[HSE06] ZrTaRu, (110) thin film, about 11 Å thick, with cobalt in place of the outermost ruthenium: net moment = 0.06 μB/atom
[HSEsol] orthorhombic MnCoGe, (0 1 0) face, film thickness 3.7 Å: net moment = 1.97 μB/atom
[HSE06] monoclinic Ca2Co3O8 [C2/m]: net moment = 0.23 μB/atom
[rMS-RPBEl] orthorhombic Ti3VO8 [Immm]: net moment = 0.08 μB/atom